Crystal, System, Method, Remark, Result
Ru(CO)3(ads) on Ru(10-11), -, RPBE//rev-vdW-DF2, the same calculation in rev-vdW-DF2 missed its lab check; a ligand is bound by another atom than usual, "E_f (vs. Ru(s), CH4(g), H2O(g), H2(g)) 4.81 eV"
SiHBr(ads) on Mo(110), -, RPBE//rev-vdW-DF2, "the same calculation in rev-vdW-DF2 missed its lab check; some starts fell apart, so it may be short-lived", "reaction energy to form it from the gases SiH4, HBr and H2 -2.20 eV"
one added water molecule (whole or as two hydroxyls) in amorphous InGaZnO4, "mean over sites beside voids, Fermi level at the conduction band minimum, against water vapour", DD-PBE0, "a learned potential made the glass; not checked against measurements, and a related check on crystals missed; without dispersion", "formation energy (charge 0, as two hydroxyls) -0.87 eV; formation energy (charge 0, as a whole molecule) -0.52 eV"
CCHCHCHCO adsorbed on Rh(111) precovered with 7.9 O per nm², 1.01 nm² cell, r2SCAN+rVV10//rev-vdW-DF2, "the same calculation in rev-vdW-DF2 missed its lab check on clean surfaces; the layer rearranges into a higher form than its reference, and a lower one may exist; the search may have missed a lower arrangement of the layer; the slab's lower magnetic state isn't used", "reaction energy to form it from the gases CH4, H2O and H2 7.45 eV; adsorption energy difference from the bare surface (positive if weaker) 1.99 eV"